As₂P₅Br₃ (space group #8); PET-OMat-S (machine-learned potential) (remark: doubtful: it includes the strain energy of another functional's geometry); energy of formation 0.0 eV per atom